Calculated properties

ZrTaW2Ge2 [P4mm, no. 99]
functional: PET-OMat-S (machine-learned potential)
remark: without LO-TO splitting
highest zone-center phonon frequency: 253 cm-1

TiPtAu [P4/nmm, no. 129]
functional: PET-MAD-S 1.6 (machine-learned potential)
remark: without LO-TO splitting
highest zone-center phonon frequency: 255 cm-1

Ta2PdAu3 [P4mm, no. 99]
functional: DFT (PBEsol)
remark: without LO-TO splitting
highest zone-center phonon frequency: 173 cm-1

BAl4N2As3 [I-4m2, no. 119]
functional: r2SCAN meta-GGA
remark: without LO-TO splitting
highest zone-center phonon frequency: 637 cm-1

BaMgAg2In2 [P-3m1, no. 164]
functional: PET-MAD-S 1.6 (machine-learned potential)
remark: without LO-TO splitting
highest zone-center phonon frequency: 176 cm-1

Cd3Zn3S2Te4 [P3m1], +3.38% shear strain between [1-100] and [0001]
functional: HSE06 hybrid DFT
remark: without LO-TO splitting
highest zone-center phonon frequency: 313 cm-1

Cu2InBSe4 [I-4]
functional: SG4
remark: without LO-TO splitting
highest zone-center phonon frequency: 538 cm-1

ZrRh2Ga [I4/mmm]
functional: HSE06 hybrid DFT
remark: without LO-TO splitting
highest zone-center phonon frequency: 228 cm-1

LaIrAs [I4_1md, no. 109], +1% isotropic strain within the (100) plane
functional: r2SCAN meta-GGA
remark: without LO-TO splitting
highest zone-center phonon frequency: 235 cm-1

CdZn2S2Se [C222, no. 21], +1.5% isotropic strain within the (001) plane
functional: DFT (PBEsol)
remark: without LO-TO splitting
highest zone-center phonon frequency: 304 cm-1

YBiOS2 [Ima2, no. 46]
functional: DFT (PBEsol)
remark: without LO-TO splitting
highest zone-center phonon frequency: 523 cm-1

L21 CrCo2Al
functional: PET-OMat-S (machine-learned potential)
remark: without LO-TO splitting
highest zone-center phonon frequency: 346 cm-1

AgSn4 [I4/mmm]
functional: HISS
remark: without LO-TO splitting
highest zone-center phonon frequency: 111 cm-1

Ga2B3P5 [Imm2, no. 44]
functional: PET-OMAD-S (machine-learned potential)
remark: without LO-TO splitting
highest zone-center phonon frequency: 728 cm-1

L12 Pt3Ti
functional: DFT (PBEsol)
remark: without LO-TO splitting
highest zone-center phonon frequency: 177 cm-1

TiCu3 [Pmmn], -3% uniaxial strain along [010]
functional: r2SCAN meta-GGA
remark: without LO-TO splitting
highest zone-center phonon frequency: 278 cm-1